Within PBE0-D3(BJ)//ωB97X-D3(BJ), the gas-phase dissociation XeF3 → XeF2 + F (remark: not checked against measurements) is found to have a D_0 of 0.29 eV.

Within LC-ωPBE-D3(BJ)/SMD//B3LYP-D4, the wet-etch step in which aqueous HF2⁻ and NH4⁺ together break the Al-N bond of the AlN model Al(OH)2(H2O)-NHAl(OH)2(H2O) (explicit solvation by 3 extra waters, 1 molar etchant in preassociated form, bond from metal to entering group formed first) (remark: this method missed its lab check; the metal has fewer neighbors than in many solids, so may react far more easily than its film; the metal may hold too few waters; ωB97M-V's barriers on metals are below measured ones; forms with a further bridge, which can be much lower, were left out) is found to have a ΔG‡ at 25 °C (maximum rise in G from the reactants or any prior minimum) of 43.8 kJ mol⁻¹ and a lg(k/s⁻¹) per bond from Eyring theory at 25 °C and c(preassociated etchant) = 1 mol/L of 5.1.

Al2Cu in I4/mcm, #140 (exactly stoichiometric) was studied in RPBE + transition-state theory with r2SCAN vibrations (remark: the same calculation in r2SCAN missed its lab check on diffusion in compounds; a lower path may exist), where its in-plane (basal) diffusion activation energy Q of Al at 300 °C (net atomic transport, not tracer) equals 1.72 eV, its lg(D⊥c/(cm²/s)) of Al, net-transport non-tracer diffusivity, T = 100 °C equals -24.1, its lg(D⊥c/(cm²/s)) of Al, net-transport non-tracer diffusivity, T = 300 °C equals -16.1 and its lg(D⊥c/(cm²/s)) of Al, net-transport non-tracer diffusivity, T = 400 °C equals -13.8.

Within one-shot HSE06 on r2SCAN+rVV10 orbitals and geometries, a free-standing (110) film of 10 cation layers cut from zinc blende (F-43m) AlN (indexed on a 4.4 × 4.4 × 4.4 Å cell, 2×2 cell, with 3 HF taken up on each face per 54 Å² cell) (remark: this method missed its lab check; sensitive to the arrangement of H; the k-mesh can miss a band edge) is found to have an IE from the bulk valence band edge (two-face mean) of 8.56 eV.